DFT results

Q: What does MACE-MPA-0 (machine-learned potential) give for Y2Sc2O in P4/mmm?
A: The formation energy is -1.2 eV/atom.

Task: estimate the PET-OMat-S (machine-learned potential) result for LaHfRh2 in P4/mmm (remark: without LO-TO splitting).
Answer: highest zone-center phonon frequency 181 cm-1

Task: estimate the PET-OMat-S (machine-learned potential) result for CoLaP in I4₁md (-0.8% biaxial strain in the (001) plane).
Answer: volume 19 Å³/atom

Task: estimate the LDA result for Hg₂CdMgS₄ in I-42m.
Answer: hole mass (harmonic mean over directions) 0.195 m_e

Task: estimate the evGW0@PBEsol result for BeCN2 in I-4m2 (at 5 GPa).
Answer: calculated band gap 6.3 eV

Task: estimate the HSE06 result for GaKSi in P6₃/mmc.
Answer: formation energy -0.1 eV/atom

Task: estimate the HSE06 result for Sn₂Sb₂Te₄Se in Cm.
Answer: calculated band gap 0.0 eV

Task: estimate the PET-OMat-S (machine-learned potential) result for ZnLi₂GeTe₄ in I-4 (remark: without LO-TO splitting).
Answer: highest zone-center phonon frequency 318 cm-1

Q: What does r2SCAN give for In2GeS in I-42d?
A: The formation energy is -0.4 eV/atom.

Q: What does HSE06 give for ilmenite nickel titanium trioxide (+1.5% uniaxial strain along [1-100]) (remark: not the ground state)?
A: The largest spin moment on one atom is 1.740 μB, the energy relative to the unstrained cell is 1.783 meV/atom and the uniaxial stress, positive in tension is 3.799 GPa.
As measured, unstrained NiTiO3 (ilmenite, R-3) has an ordered moment of 2.25 μB (for Ni).

Q: What does PBEsol give for Ir₂TaTi₅ in P-4m2?
A: The formation energy is -0.6 eV/atom.

Task: estimate the r2SCAN result for In₅PAs₄ in I-4m2 (+2.4% biaxial strain in the (001) plane, other dimensions held).
Answer: lowest optical phonon at the zone centre (negative if imaginary) 46.12 cm⁻¹

Q: What does HSE06+D3(BJ) give for Cu2TeI2Br4 in P-1?
A: The mean electron effective mass is 1.27 m_e.

Task: estimate the SevenNet-l3i5 (machine-learned potential) result for MgHg2O3 in Pmm2.
Answer: shear modulus (Hill average) 12.44 GPa, Young's modulus (Hill average) 35.64 GPa, Poisson's ratio (Hill average) 0.433, longitudinal speed of sound in a polycrystal 3.606 km/s, transverse speed of sound in a polycrystal 1.242 km/s and elastic Debye temperature 166.0 K

Task: estimate the rVV10 result for gallium(I) chloride in Cmcm (remark: without LO-TO splitting).
Answer: highest zone-center phonon frequency 297 cm-1

Q: What does PBEsol give for orthorhombic iridium monosilicide (remark: doubtful: the average over energy may be far from the value at the Fermi level itself, and can even change the other way)?
A: The density of states within about 0.2 eV of the Fermi level is 0.435 states/eV per atom.

Task: estimate the BEEF-vdW result for rhenium diboride in R-3m (-1.6% biaxial strain in the (10-10) plane).
Answer: density of states within about 0.2 eV of the Fermi level 0.289 states/eV per atom, energy relative to the unstrained cell 10.72 meV/atom and mean in-plane stress, positive in tension -11.97 GPa

Q: What does mBEEF give for Ga₂Rh₃Mo in P4/mmm?
A: The volume is 14 Å³/atom.

Q: What does r2SCAN give for Re₃Nb in P4₂/mmc?
A: The volume is 16 Å³/atom.

Q: What does LDA give for MoWSi4 in Cmmm?
A: The density of states within about 0.2 eV of the Fermi level is 0.085 states/eV per atom.

Q: What does HSE12 give for Ga₂Zr₃Ti in Fmm2?
A: The calculated band gap is 0.0 eV.

Task: estimate the PBEsol result for SnMo₃Ti₃Ge in R3.
Answer: formation energy -0.3 eV/atom

Q: What does EAM (force field) give for PtAg3 in Pm-3m (-1% uniaxial strain along [001])?
A: The lowest optical phonon at the zone centre (negative if imaginary) is 101.6 cm⁻¹.

Q: What does PBEsol give for Al₃Ga₂P₅ in I-4m2 (at 3 GPa)?
A: The lowest optical phonon at the zone centre (negative if imaginary) is 85.96 cm⁻¹.